First-principles data

With RPA@PBEsol, we obtain for Co$_3$FeSi$_2$ [Cm] (ordered, space group Cm, 53% unlike pairs) (remark: doubtful: it includes the strain energy of another functional's geometry) an energy relative to the C2/m order with 47% unlike pairs of 49.05 meV/atom.